## Pb$_{2}$CdSeTe$_{2}$ in C2/m, (100) face, slab thickness = 13.0 Å
TM results
calculated energy gap: 1.1 eV

## WTa$_2$CN$_2$ in P1, O-on-N substitution (site 2 of 2), 1 of 12 replaced
DFT (r2SCAN) results
near-Fermi-level density of states (DOS, window half-width ≈ 0.4 eV): 0.187 states/eV per atom